Computed values

DFT (r2SCAN) run on monoclinic BiSTe (001) [C2/m], 5.6 Å thin film (remark: doubtful: it includes the strain energy of another functional's geometry) finished: specific surface energy = 0.16 J/m2
SevenNet-0 (machine-learned potential) run on hexagonal Ni3Ta2Zn (10-10) [P6_3/mmc], 12.6 Å thin film finished: specific surface energy = 2.04 J/m2
DFT (r2SCAN) run on orthorhombic CrRu3 (100) [Imm2], 6.7 Å thin film (remark: doubtful: the cells may be in different spin or electronic states, so their differences needn't come from the stated change) finished: specific surface energy = 2.85 J/m2
optB88-vdW run on TaW4Mo [P21/m], (010) surface, 8.9 Å film (remark: doubtful: it includes the strain energy of another functional's geometry) finished: specific surface energy = 3.26 J/m2